Simulation summary

r2SCAN+rVV10 run on LiIn5Te8 (space group P-42m, No. 111) finished: shear modulus = 14 GPa, Young's modulus = 35 GPa
DFT-r2SCAN run on Cu3In2 (space group P-3m1, No. 164) finished: shear modulus = 33 GPa, Young's modulus = 89 GPa
DFT-r2SCAN run on Li3NiGa (space group R3m) finished: shear modulus = 24 GPa, Young's modulus = 62 GPa
DFT-r2SCAN run on CaAuAs (space group P63/mmc) finished: shear modulus = 32 GPa, Young's modulus = 83 GPa
DFT-r2SCAN run on yttrium oxyorthosilicate (space group C2/c, No. 15) finished: shear modulus = 58 GPa, Young's modulus = 152 GPa; vs measured: Y2SiO5 (X2, C2/c): shear modulus = 47 GPa (ceramic), Young's modulus = 123 GPa (ceramic)
DFT-r2SCAN run on La11In8Ga12ZrO48 (space group F222, No. 22) finished: shear modulus = 64 GPa, Young's modulus = 168 GPa
DFT-r2SCAN run on NbO(PO4) (space group P4/n) finished: shear modulus = 59 GPa, Young's modulus = 134 GPa
r2SCAN+rVV10 run on La4Bi2O (space group I4mm, No. 107) finished: shear modulus = 32 GPa, Young's modulus = 83 GPa
DFT-r2SCAN run on NiIr4 (space group I4/m, No. 87) finished: shear modulus = 186 GPa, Young's modulus = 472 GPa
DFT-r2SCAN run on V5B6 (space group Cmmm, No. 65) finished: shear modulus = 249 GPa, Young's modulus = 582 GPa
DFT-r2SCAN run on Nb2OsB2 (space group P4/mnc, No. 128) finished: shear modulus = 168 GPa, Young's modulus = 425 GPa
DFT-r2SCAN run on Sr3AgSn12O16 (space group P1, No. 1) finished: shear modulus = 15 GPa, Young's modulus = 37 GPa